First-principles data

CoNi2Sn4 [C2/m]
functional: GGA-PBEsol
G: 55 GPa
E-modulus: 143 GPa

Y2MgSi2 [P4/mbm]
functional: r²SCAN
G: 65 GPa
E-modulus: 154 GPa

orthorhombic Nd2Mg [Cmcm]
functional: r2SCAN+rVV10
G: 20 GPa
E-modulus: 52 GPa

cristobalite-like GeSe2 [I-42d]
functional: r2SCAN+rVV10
G: 14 GPa
E-modulus: 35 GPa
experimental value: GeSe2 (amorphous): shear modulus = 11 GPa, Young's modulus = 27.5 GPa

orthorhombic ZnSnN2 [Pna21]
functional: r2SCAN+rVV10
G: 69 GPa
E-modulus: 181 GPa

defect chalcopyrite ZnIn2Te4
functional: r2SCAN+rVV10
G: 18 GPa
E-modulus: 45 GPa

MgFeGaO4 [P4122]
functional: r²SCAN
G: 94 GPa
E-modulus: 241 GPa

rhombohedral Sn5Te6 [R-3m]
functional: r2SCAN+rVV10
G: 12 GPa
E-modulus: 34 GPa

orthorhombic CuCd(AsO4)(OH) [Pnma]
functional: r2SCAN+U
G: 38 GPa
E-modulus: 101 GPa

δ-WN [P-6m2]
functional: r²SCAN
G: 175 GPa
E-modulus: 459 GPa
experimental value: WN (phase not stated): Young's modulus = 390 GPa (single crystal)

trigonal TaMn3 [P3m1]
functional: r²SCAN
G: 103 GPa
E-modulus: 234 GPa

rhombohedral Y4ZnS3 [R-3m]
functional: r²SCAN
G: 45 GPa
E-modulus: 115 GPa

monoclinic K2ZrTe3 [P21/c]
functional: r2SCAN+rVV10
G: 7 GPa
E-modulus: 18 GPa

Bi2SbSe4 [C2/m]
functional: r2SCAN+rVV10
G: 10 GPa
E-modulus: 27 GPa

monoclinic Tl2CuAsO4 [P21]
functional: r2SCAN+U+rVV10
G: 11 GPa
E-modulus: 31 GPa

orthorhombic Ba4Lu6O13 [Iba2]
functional: r²SCAN
G: 56 GPa
E-modulus: 144 GPa

B20 RhSn
functional: GGA-PBEsol
G: 64 GPa
E-modulus: 169 GPa

tetragonal LiLa2Ir4Ge3 [P-4m2]
functional: r²SCAN
G: 50 GPa
E-modulus: 134 GPa

monoclinic Ag3VO4 [C2/c]
functional: r2SCAN+rVV10
G: 15 GPa
E-modulus: 41 GPa

triclinic In2O(PO4) [P-1]
functional: r2SCAN+rVV10
G: 53 GPa
E-modulus: 137 GPa

rhombohedral ScTiNi2Sn2 [R3m]
functional: r²SCAN
G: 57 GPa
E-modulus: 148 GPa

tetragonal ordered Hg0.8Cd0.2Se [I-4m2]
functional: r2SCAN+rVV10
G: 13 GPa
E-modulus: 35 GPa

two-layer pseudowollastonite (CaSiO3) [C2/c]
functional: r2SCAN+rVV10
G: 53 GPa
E-modulus: 133 GPa

tetragonal MgCdGe2As4 [I-4]
functional: r2SCAN+rVV10
G: 30 GPa
E-modulus: 77 GPa